Within r2SCAN+rVV10, the reaction C4H9S* + NH3 → BuSH + NH2* at a full inhibitor layer of butanethiol (bound by BuSH → C4H9S* + ½ H2; 6.1 per nm²) on clean (110) facet of W (in-plane cell area 1.48 nm²) is found to have a H–S separation at the saddle point for the bond that forms of 1.52 Å, a dTS(N–H) of the bond cleaved in the reaction of 1.42 Å, a smallest of the 3 scissile sulfur–tungsten bond distances at the transition state of 2.53 Å, a longest sulfur–tungsten distance in the transition state among the 3 such bonds broken in the reaction of 3.62 Å, a lower bound on the magnitude of the imaginary vibrational frequency at the transition state of 847 cm-1 and a zero-point energy of the transition state less that of the separated reactants of -0.05 eV.
The reaction Ru(chd)(CO)3 → Ru(chd)(CO)2* + CO* (Ru(chd)(CO)3 = tricarbonyl(1,3-cyclohexadiene)ruthenium) at a full inhibitor layer of ethanol (bound by EtOH → C2H5O* + ½ H2; 6.7 per nm²), less one molecule per cell, on clean (100) surface of TiN (in-plane cell area 1.78 nm²) was studied in optB88-vdW//r2SCAN+rVV10 (remark: not checked against measurements), where its adsorbed-product state energy with respect to the isolated reactants equals 0.61 eV.
Within transition-state theory on ωB97M-V//r2SCAN+rVV10, the reaction O-H* + Mo(NtBu)2(NMe2)2 → O-Mo(NtBu)2(NMe2)* + HNMe2 (Mo(NtBu)2(NMe2)2 = bis(tert-butylimido)bis(dimethylamido)molybdenum) on amorphous HfO2 surface bearing 6.7 OH groups per nm² (2.39 nm² surface unit cell, gas-phase pressure of 10 Pa) (remark: r2SCAN+rVV10 missed its lab check on sticking probabilities; one patch of a glass that a learned potential made) is found to have a base-10 logarithm of the per-site net rate in s⁻¹ at 150 °C, assuming no competing reactions of 4.2, a base-10 logarithm of the per-site net rate in s⁻¹ at 250 °C, assuming no competing reactions of 4.1, a base-10 logarithm of the per-site net rate in s⁻¹ at 350 °C, assuming no competing reactions of 4.1 and a base-10 logarithm of the per-site net rate in s⁻¹ at 450 °C, assuming no competing reactions of 3.6.
Within ωB97M-V//r2SCAN+rVV10, dimethylamine adsorbed on a full inhibitor layer of (dimethylamino)trimethylsilane (bound by SiMe3(NMe2) + H* → SiC3H9* + C2H7N; 0.7 per nm²) on methylated amorphous SiO2 as a model for SiOCH, with 2.8 Si–CH3 nm⁻² and 1.4 OH nm⁻² (in-plane cell area 1.45 nm²) (remark: r2SCAN+rVV10 missed its lab check on layers' densities and losses; one patch of a glass that a learned potential made; the slab may have a lower form) is found to have a molecular adsorption energy (negative if bound) of -0.37 eV.
MoCl5 adsorbed on a full inhibitor layer of aniline (bound by aniline → C6H6N* + ½ H2; 3.7 per nm²), less one molecule per cell, on clean (110) facet of Cu (in-plane cell area 1.08 nm²) was studied in rev-vdW-DF2//r2SCAN+rVV10 (remark: not checked against measurements), where its molecular adsorption energy (negative if bound) equals -2.99 eV.
Within optB88-vdW//r2SCAN+rVV10, the reaction Ru(tmm)(CO)3 → C7H5O3Ru* + H* (by C-H scission; Ru(tmm)(CO)3 = tricarbonyl(trimethylenemethane)ruthenium) at a full inhibitor layer of hexafluoroacetylacetone (enol) (bound by Hhfac → C5HO2F6* + ½ H2; 2.5 per nm²) on bare Ru(0001) (1.57 nm² cell) (remark: not checked against measurements; the inhibitors move aside, over an unknown barrier) is found to have an ETS − E(separated reactants) of 1.04 eV, an energy barrier with respect to the adsorbed state of 1.63 eV, a shift of the transition-state energy by the inhibitor, inhibited less uninhibited surface, each at its best site of 3.77 eV and an adsorbed-product state energy with respect to the isolated reactants of 0.49 eV.